First-principles data

gas-phase silylation ScCp2Cl + Si2H6 → Sc(SiH3)Cp2 + SiH3Cl by transition-state theory with Eckart tunneling on r2SCAN-D4//ωB97X-D3(BJ) (remark: not checked against measurements) → log₁₀ of the second-order rate constant (cm³ molecule⁻¹ s⁻¹) in the infinite-pressure limit at 100 °C -30.4, log₁₀ of the second-order rate constant (cm³ molecule⁻¹ s⁻¹) in the infinite-pressure limit at 200 °C -27.4, log₁₀ of the second-order rate constant (cm³ molecule⁻¹ s⁻¹) in the infinite-pressure limit at 300 °C -25.4, log₁₀ of the second-order rate constant (cm³ molecule⁻¹ s⁻¹) in the infinite-pressure limit at 400 °C -24.0
gas-phase ligand exchange between SiH$_2$I$_2$ and BBr$_3$ to form SiHBrI$_2$ and BHBr$_2$ by transition-state theory with Eckart tunneling on ωB97M-V//ωB97X-D3(BJ) (remark: not checked against measurements) → log₁₀ of the second-order rate constant (cm³ molecule⁻¹ s⁻¹) in the infinite-pressure limit at 100 °C -26.8, log₁₀ of the second-order rate constant (cm³ molecule⁻¹ s⁻¹) in the infinite-pressure limit at 200 °C -24.4, log₁₀ of the second-order rate constant (cm³ molecule⁻¹ s⁻¹) in the infinite-pressure limit at 300 °C -22.9, log₁₀ of the second-order rate constant (cm³ molecule⁻¹ s⁻¹) in the infinite-pressure limit at 400 °C -21.8
reaction of SiHCl$_2$F with HF to form SiCl$_2$F$_2$ and H$_2$ in the gas phase by transition-state theory with Eckart tunneling on PBE0-D3(BJ)//ωB97X-D3(BJ) (remark: the same calculation in ωB97M-V missed its lab check on rates) → log₁₀ of the second-order rate constant (cm³ molecule⁻¹ s⁻¹) in the infinite-pressure limit at 100 °C -31.0, log₁₀ of the second-order rate constant (cm³ molecule⁻¹ s⁻¹) in the infinite-pressure limit at 200 °C -27.3, log₁₀ of the second-order rate constant (cm³ molecule⁻¹ s⁻¹) in the infinite-pressure limit at 300 °C -24.9, log₁₀ of the second-order rate constant (cm³ molecule⁻¹ s⁻¹) in the infinite-pressure limit at 400 °C -23.1
gas-phase abstraction Co(Me-amd)2 + H → Co(CH3NC(CH3)NCH2)(Me-amd) + H2, Me-amd: N,N'-dimethylacetamidinate by transition-state theory with Eckart tunneling on ωB97M-V//ωB97X-D3(BJ) (remark: not checked against measurements; spin-contaminated; part of the path wasn't followed, so the barrier may be higher; overstated, as the saddle lies below the reactants) → log₁₀ of the second-order rate constant (cm³ molecule⁻¹ s⁻¹) in the infinite-pressure limit at 100 °C -11.1, log₁₀ of the second-order rate constant (cm³ molecule⁻¹ s⁻¹) in the infinite-pressure limit at 200 °C -11.3, log₁₀ of the second-order rate constant (cm³ molecule⁻¹ s⁻¹) in the infinite-pressure limit at 300 °C -11.3, log₁₀ of the second-order rate constant (cm³ molecule⁻¹ s⁻¹) in the infinite-pressure limit at 400 °C -11.3
bimolecular gas-phase abstraction step O + AlH(CH$_3$)$_2$ → AlH(CH$_2$)(CH$_3$) + OH by transition-state theory with Eckart tunneling on r2SCAN-D4//ωB97X-D3(BJ) (remark: in ωB97M-V at 300 °C it's limited by collisions, so only an upper bound; overstated, as the saddle lies below the reactants; the pair may be trapped as a complex) → log₁₀ of the second-order rate constant (cm³ molecule⁻¹ s⁻¹) in the infinite-pressure limit at 100 °C -9.2, log₁₀ of the second-order rate constant (cm³ molecule⁻¹ s⁻¹) in the infinite-pressure limit at 200 °C -9.2, log₁₀ of the second-order rate constant (cm³ molecule⁻¹ s⁻¹) in the infinite-pressure limit at 300 °C -9.1, log₁₀ of the second-order rate constant (cm³ molecule⁻¹ s⁻¹) in the infinite-pressure limit at 400 °C -9.1
the gas-phase protolysis Ta(CH3)3Cl2 + HI → Ta(CH3)2Cl2I + CH4 by transition-state theory with Eckart tunneling on PBE0-D3(BJ)//ωB97X-D3(BJ) (remark: the same calculation in ωB97M-V missed its lab check on rates) → log₁₀ of the second-order rate constant (cm³ molecule⁻¹ s⁻¹) in the infinite-pressure limit at 100 °C -17.3, log₁₀ of the second-order rate constant (cm³ molecule⁻¹ s⁻¹) in the infinite-pressure limit at 200 °C -16.5, log₁₀ of the second-order rate constant (cm³ molecule⁻¹ s⁻¹) in the infinite-pressure limit at 300 °C -16.0, log₁₀ of the second-order rate constant (cm³ molecule⁻¹ s⁻¹) in the infinite-pressure limit at 400 °C -15.6
reaction of SiH$_2$ClOH with H$_2$O to form SiH$_2$(OH)$_2$ and HCl in the gas phase by transition-state theory with Eckart tunneling on PW6B95-D3(BJ)//ωB97X-D3(BJ) (remark: the same calculation in ωB97M-V missed its lab check on rates) → log₁₀ of the second-order rate constant (cm³ molecule⁻¹ s⁻¹) in the infinite-pressure limit at 100 °C -23.6, log₁₀ of the second-order rate constant (cm³ molecule⁻¹ s⁻¹) in the infinite-pressure limit at 200 °C -21.5, log₁₀ of the second-order rate constant (cm³ molecule⁻¹ s⁻¹) in the infinite-pressure limit at 300 °C -20.2, log₁₀ of the second-order rate constant (cm³ molecule⁻¹ s⁻¹) in the infinite-pressure limit at 400 °C -19.2
gas-phase protolysis Ir(EtCp)(CO)2 + HI → IrI(CO)2 + EtCpH, EtCpH: 1-ethylcyclopentadiene by transition-state theory with Eckart tunneling on r2SCAN-D4//ωB97X-D3(BJ) (remark: the same calculation in ωB97M-V missed its lab check on rates) → log₁₀ of the second-order rate constant (cm³ molecule⁻¹ s⁻¹) in the infinite-pressure limit at 100 °C -24.2, log₁₀ of the second-order rate constant (cm³ molecule⁻¹ s⁻¹) in the infinite-pressure limit at 200 °C -22.1, log₁₀ of the second-order rate constant (cm³ molecule⁻¹ s⁻¹) in the infinite-pressure limit at 300 °C -20.6, log₁₀ of the second-order rate constant (cm³ molecule⁻¹ s⁻¹) in the infinite-pressure limit at 400 °C -19.6
gas-phase ligand exchange between CrO$_2$Cl$_2$ and AlH(CH$_3$)$_2$ to form CrH(O)$_2$Cl and Al(CH$_3$)$_2$Cl by transition-state theory with Eckart tunneling on ωB97M-V//ωB97X-D3(BJ) (remark: not checked against measurements; one step's saddle wasn't found in DFT; overstated, as the saddle lies below the reactants) → log₁₀ of the second-order rate constant (cm³ molecule⁻¹ s⁻¹) in the infinite-pressure limit at 100 °C -12.9, log₁₀ of the second-order rate constant (cm³ molecule⁻¹ s⁻¹) in the infinite-pressure limit at 200 °C -13.3, log₁₀ of the second-order rate constant (cm³ molecule⁻¹ s⁻¹) in the infinite-pressure limit at 300 °C -13.5, log₁₀ of the second-order rate constant (cm³ molecule⁻¹ s⁻¹) in the infinite-pressure limit at 400 °C -13.7
gas-phase reaction of Pt(CH$_2$CHCH$_2$)$_2$ with SiH$_4$ giving the oxidative-addition product PtH(CH$_2$CHCH$_2$)$_2$(SiH$_3$) by transition-state theory with Eckart tunneling on r2SCAN-D4//ωB97X-D3(BJ) (remark: the same calculation in ωB97M-V missed its lab check on rates; may be far slower at low pressure) → log₁₀ of the second-order rate constant (cm³ molecule⁻¹ s⁻¹) in the infinite-pressure limit at 100 °C -17.7, log₁₀ of the second-order rate constant (cm³ molecule⁻¹ s⁻¹) in the infinite-pressure limit at 200 °C -16.7, log₁₀ of the second-order rate constant (cm³ molecule⁻¹ s⁻¹) in the infinite-pressure limit at 300 °C -16.0, log₁₀ of the second-order rate constant (cm³ molecule⁻¹ s⁻¹) in the infinite-pressure limit at 400 °C -15.4
gas-phase protonolysis of the In–Cp bond in CpIn by HI, giving InI + CpH by transition-state theory with Eckart tunneling on PW6B95-D3(BJ)//ωB97X-D3(BJ) (remark: the same calculation in ωB97M-V missed its lab check on rates) → log₁₀ of the second-order rate constant (cm³ molecule⁻¹ s⁻¹) in the infinite-pressure limit at 100 °C -17.2, log₁₀ of the second-order rate constant (cm³ molecule⁻¹ s⁻¹) in the infinite-pressure limit at 200 °C -16.3, log₁₀ of the second-order rate constant (cm³ molecule⁻¹ s⁻¹) in the infinite-pressure limit at 300 °C -15.7, log₁₀ of the second-order rate constant (cm³ molecule⁻¹ s⁻¹) in the infinite-pressure limit at 400 °C -15.2
gas-phase protolysis TaH2(NH2)Cp2 + NH3 → TaH(NH2)2Cp2 + H2 by transition-state theory with Eckart tunneling on ωB97M-V//ωB97X-D3(BJ) (remark: this method missed its lab check on rates) → log₁₀ of the second-order rate constant (cm³ molecule⁻¹ s⁻¹) in the infinite-pressure limit at 100 °C -30.9, log₁₀ of the second-order rate constant (cm³ molecule⁻¹ s⁻¹) in the infinite-pressure limit at 200 °C -27.1, log₁₀ of the second-order rate constant (cm³ molecule⁻¹ s⁻¹) in the infinite-pressure limit at 300 °C -24.6, log₁₀ of the second-order rate constant (cm³ molecule⁻¹ s⁻¹) in the infinite-pressure limit at 400 °C -22.8